Crystal & Symmetry & Method & Result & lab value \\
\hline
Ti2SbTe2 & P-3m1 & r2SCAN+rVV10 & formation energy -0.7 eV atom⁻¹ & - \\
Tl2SnCl6 & Fm-3m & PBE & theoretical minimum direct energy gap 2.45 eV & - \\
TiO2 & I4132 & PBE & total magnetic moment per atom 0.0 μB/atom & - \\
tetragonal sodium magnesium arsenide NaMgAs & P4/nmm & r2SCAN & theoretical bandgap 1.7 eV & - \\
Ba2CdO3 & Pnma & r2SCAN & mass density 6.65 g/cm^3; E_coh per atom 4.57 eV atom⁻¹ & - \\
triclinic silver titanium fluoride AgTiF6 & P-1 & r2SCAN+U & site magnetic moment (max.) 0.62 μB; saturation magnetisation μ_0M_s 0.00 T; energy gain of the FM state over the most stable alternative spin configuration -1 meV per magnetic atom & - \\
Ti2Ir2In & P4/mbm & r2SCAN & volume 17 Å³/atom & - \\
monoclinic sodium hafnium iodide NaHfI5 & C2 & r2SCAN & formation energy -1.2 eV atom⁻¹ & - \\
tetragonal Zn2SiSe4 & I-42m & HSEsol & theoretical bandgap 3.1 eV & - \\
tetragonal copper iron chloride CuFeCl4 & P-42c & r2SCAN+rVV10 & formation energy -1.0 eV atom⁻¹ & - \\
chalcopyrite CdGeP2 & I-42d & r2SCANh & total magnetic moment per atom 0.0 μB/atom & - \\
rhombohedral thallium tantalum niobium sulfide Tl2TaNb2S6 & R32 & rev-vdW-DF2 & formation energy -1.1 eV atom⁻¹ & - \\
hexagonal AlB3O6 & P63/mmc & PBE & volume 12 Å³/atom & - \\
orthorhombic VO2F & Pmn21 & r2SCAN+U+rVV10 & total magnetic moment per atom 0.0 μB/atom & - \\
monoclinic thorium titanium oxide ThTi2O6 & C2/m & r2SCAN+rVV10 & mass density 6.12 g/cm^3; E_compound − E_competing phases 10 meV atom⁻¹; E_coh per atom 7.36 eV atom⁻¹ & density = 6.08 g/cm³ (synthetic, solid-state reaction at 1610 C, X-ray diffraction) \\
rhombohedral magnesium iron ruthenium oxide Mg2FeRuO6 & R3 & r2SCAN+U & volume 10 Å³/atom & - \\
hexagonal lithium nickel scandium sulfide LiNiScS3 & P6322 & r2SCAN+rVV10 & formation energy -1.4 eV atom⁻¹ & - \\
SiC & Cm & PBE & total magnetic moment per atom 0.0 μB/atom & - \\
orthorhombic TaO2Cl & Cmmm & r2SCAN+rVV10 & mass density 5.21 g/cm^3; E_compound − E_competing phases 31 meV atom⁻¹; E_coh per atom 6.50 eV atom⁻¹ & - \\
tetragonal Ba-Ru-Sn compound BaRuSn4 & I4/mcm & r2SCAN & formation energy -0.3 eV atom⁻¹ & - \\
tetragonal calcium zinc selenide CaZnSe2 & I-42d & HSEsol & formation energy -1.4 eV atom⁻¹ & - \\
orthorhombic Cs2Ag2GeS4 & Fddd & r2SCAN+rVV10 & mass density 4.42 g/cm^3; E_coh per atom 3.52 eV atom⁻¹ & - \\
orthorhombic potassium lead sulfide K2PbS3 & Cmc21 & r2SCAN+rVV10 & volume 30 Å³/atom & - \\
V2MnSi6 & C222 & r2SCAN & theoretical bandgap 0.0 eV & - \\